{"compound": "gaseous Co(tBu-dad)2⁻", "system": "triplet, anion of: bis(1,4-di-tert-butyl-1,4-diazabutadiene)cobalt", "method": "ωB97X-D3(BJ)", "zero point energy (ZPE) [eV]": 15.672}